## MgZnIn (space group C2/m)
PET-OMAD-S (machine-learned potential) results
E_form: -0.07 eV atom⁻¹